DFT results

Task: estimate the HSE06 result for adsorbed S atom (S_ad) on free-standing monolayer 1T-PtS2 (remark: depends on the cell's size; not checked against measurements).
Answer: binding energy of the free neutral atom to the sheet (positive if bound) 2.10 eV

Q: What does r²SCAN give for an O atom (bonded to 1 In and 2 Ga at 1.89 to 2.06 Å) in amorphous In-Ga-Zn-O (In:Ga:Zn = 4:1:1) (melt-quench model no. 2, without defects) (remark: such values missed their lab check; a learned potential made the glass; the sign means little, as η is near 1)?
A: The electric quadrupole coupling constant C_Q of the O-17 nucleus is -4.62 MHz and the asymmetry η_Q of the quadrupole coupling tensor is 0.90.